We ran B3LYP-D4/C-PCM with no outer waters on [Mo(C2O4)(H2O)4]+ (solvent: water) (octahedral, quartet, ligand bound by 2 carboxyl O; ligand, in any protonation state: oxalate) and found that its r(Mo–O_carboxyl) is 2.067 Å, its d_min(Mo–OH2) is 2.154 Å and its max. molybdenum–water bond length r(Mo–Ow) is 2.181 Å.